{"formula": "Mo3N6Zr", "sg": "#193", "xc": "DFT (r2SCAN)", "density [g/cm3]": 6.52, "atomization energy per atom [eV per atom]": 5.90, "N(EF) [per eV per atom]": 0.27}
{"formula": "La4O28Rb4ReTa7", "sg": "#1", "xc": "r2SCANh", "density [g/cm3]": 6.93}
{"formula": "CsAl2SbTe2", "sg": "P-4m2", "xc": "optB86b-vdW", "density [g/cm3]": 4.58, "energy above the convex hull of competing phases [meV/atom]": 37}
{"formula": "B6CsHf12S24Sc16", "sg": "#187", "xc": "r2SCAN+rVV10", "density [g/cm3]": 6.37, "energy above the convex hull of competing phases [meV/atom]": 48, "atomization energy per atom [eV per atom]": 6.20, "N(EF) [per eV per atom]": 0.28}
{"formula": "N3Sc2V", "sg": "#139", "xc": "DFT (r2SCAN)", "density [g/cm3]": 4.80, "atomization energy per atom [eV per atom]": 6.34, "N(EF) [per eV per atom]": 0.085}
{"formula": "Ag14Te", "sg": "#129", "xc": "r2SCAN+rVV10", "density [g/cm3]": 10.18, "energy above the convex hull of competing phases [meV/atom]": 8, "atomization energy per atom [eV per atom]": 3.13, "N(EF) [per eV per atom]": 0.28}
{"formula": "Mo4GaAlB4", "sg": "P2/c", "xc": "DFT (r2SCAN)", "density [g/cm3]": 7.87, "energy above the convex hull of competing phases [meV/atom]": 23, "atomization energy per atom [eV per atom]": 5.80, "N(EF) [per eV per atom]": 0.24}
{"formula": "Ta18W12TlIn5", "sg": "Pmmn", "xc": "DFT (r2SCAN)", "density [g/cm3]": 15.40, "energy above the convex hull of competing phases [meV/atom]": 18, "atomization energy per atom [eV per atom]": 7.08, "N(EF) [per eV per atom]": 0.77}
{"formula": "Mg8Sn3Se14", "sg": "P2/c", "xc": "r2SCAN+rVV10", "density [g/cm3]": 4.84, "energy above the convex hull of competing phases [meV/atom]": 22, "atomization energy per atom [eV per atom]": 3.58}
{"formula": "InAlN2", "sg": "Pna21", "xc": "DFT (r2SCAN)", "density [g/cm3]": 5.54, "energy above the convex hull of competing phases [meV/atom]": 14, "atomization energy per atom [eV per atom]": 4.74}
{"formula": "C3Zr4", "sg": "#214", "xc": "DFT (r2SCAN)", "density [g/cm3]": 6.33, "energy above the convex hull of competing phases [meV/atom]": 1, "atomization energy per atom [eV per atom]": 7.45, "N(EF) [per eV per atom]": 0.30}
{"formula": "gallium(III) nitride", "sg": "#194", "xc": "DFT (r2SCAN)", "density [g/cm3]": 6.20, "energy above the convex hull of competing phases [meV/atom]": 249, "atomization energy per atom [eV per atom]": 4.22, "observed": "GaN (P63mc): cohesive energy = 204.8 kcal/mol; GaN (zincblende, wurtzite): density = 6.1 g/cm³ (300 K)"}
{"formula": "Bi2K6O", "sg": "#38", "xc": "r2SCAN+rVV10", "density [g/cm3]": 3.63, "energy above the convex hull of competing phases [meV/atom]": 89, "atomization energy per atom [eV per atom]": 2.19, "N(EF) [per eV per atom]": 0.06}
{"formula": "Ba2Co2O5", "sg": "#74", "xc": "r2SCAN+U", "density [g/cm3]": 6.08}
{"formula": "NiMoO4", "sg": "P-1", "xc": "r2SCAN+U+rVV10", "density [g/cm3]": 4.93, "energy above the convex hull of competing phases [meV/atom]": 25}
{"formula": "CaCo3As8O16", "sg": "P-4b2", "xc": "r2SCAN+U", "density [g/cm3]": 4.23, "energy above the convex hull of competing phases [meV/atom]": 75}
{"formula": "Pd2InSe", "sg": "Fm-3m", "xc": "DFT (r2SCAN)", "density [g/cm3]": 9.63, "atomization energy per atom [eV per atom]": 3.53, "N(EF) [per eV per atom]": 0.763}
{"formula": "Pd7RuSi4", "sg": "#215", "xc": "DFT (r2SCAN)", "density [g/cm3]": 8.75, "energy above the convex hull of competing phases [meV/atom]": 11, "atomization energy per atom [eV per atom]": 5.12, "N(EF) [per eV per atom]": 0.22}
{"formula": "Cr5Mn2O12Sb", "sg": "#164", "xc": "DFT (r2SCAN)", "density [g/cm3]": 5.24, "energy above the convex hull of competing phases [meV/atom]": 35, "atomization energy per atom [eV per atom]": 5.22}
{"formula": "AuCaCoPt4Sn", "sg": "#59", "xc": "DFT (r2SCAN)", "density [g/cm3]": 14.76, "energy above the convex hull of competing phases [meV/atom]": 142, "atomization energy per atom [eV per atom]": 4.96, "N(EF) [per eV per atom]": 0.34}
{"formula": "Bi3O5Rb", "sg": "#14", "xc": "DFT (r2SCAN)", "density [g/cm3]": 7.47, "energy above the convex hull of competing phases [meV/atom]": 4, "atomization energy per atom [eV per atom]": 3.80}
{"formula": "CsAg2VSe3S", "sg": "C2", "xc": "DFT (r2SCAN)", "density [g/cm3]": 4.83, "energy above the convex hull of competing phases [meV/atom]": 44, "atomization energy per atom [eV per atom]": 3.43}
{"formula": "MoN4Zr3", "sg": "#221", "xc": "DFT (r2SCAN)", "density [g/cm3]": 7.57, "energy above the convex hull of competing phases [meV/atom]": 116, "atomization energy per atom [eV per atom]": 6.73, "N(EF) [per eV per atom]": 0.32}
{"formula": "C9GdHf16N36V", "sg": "#156", "xc": "DFT (r2SCAN)", "density [g/cm3]": 7.83, "energy above the convex hull of competing phases [meV/atom]": 22, "atomization energy per atom [eV per atom]": 6.82}